Formula  Space group  Theory  Magnetization M [μB per atom]
monoclinic I2O6Ra  C2/c, No. 15  PBE  0.00